1. C22H30CuN4O14S2 (P-1): r²SCAN+rVV10 electron density of states mass 14 m_e, effective density of conduction states at 300 K 1.3e+21 per cm³, distance to the next conduction band of its spin 0.92 eV, distance to the conduction bottom of the other spin 0.90 eV, hole density of states mass 13 m_e, effective density of valence states at 300 K 1.1e+21 per cm³
2. C16H20CoN14 (P-1): r²SCAN+rVV10 electron density of states mass 12 m_e, effective density of conduction states at 300 K 1e+21 per cm³, distance to the next conduction band of its spin 0.40 eV, distance to the conduction bottom of the other spin 0.40 eV, hole mass 27 m_e, hole density of states mass 11 m_e
3. KFeCr2O7(O2) (P21/m): r²SCAN+U electron density of states mass 1.2 m_e, effective density of conduction states at 300 K 3.5e+19 per cm³, distance to the next conduction band of its spin 0.03 eV, distance to the conduction bottom of the other spin 0.47 eV, hole mass 4.4 m_e, hole density of states mass 5.1 m_e
4. MgInSb (Pnma): r²SCAN+rVV10 electron density of states mass 0.61 m_e, effective density of conduction states at 300 K 1.2e+19 per cm³, distance to the next conduction band 0.00 eV, hole mass 0.27 m_e, hole density of states mass 1.2 m_e, effective density of valence states at 300 K 3.2e+19 per cm³